Calculated properties

In<sub>2</sub>Ga<sub>2</sub>PAs<sub>3</sub> in R3m | DFT (r2SCAN) | lowest zone-center optical phonon frequency (negative if imaginary): 40.07 cm⁻¹ | isotropic average of the lattice thermal conductivity tensor at room temperature: 17.33 W/(m K) | phonon thermal conductivity perpendicular to the c-axis at room temperature: 18.16 W/(m K) | directionally averaged lattice thermal conductivity at room temperature without isotope scattering: 17.46 W/(m K)
SnGe<sub>3</sub>O<sub>8</sub> in R-3 | DFT (PBEsol) (remark: doubtful: the cell and its end members may not have kept one structure) | ΔH<sub>mix</sub> relative to SnO<sub>2</sub> (Pa-3) and GeO<sub>2</sub> (Pa-3): -11.82 meV per atom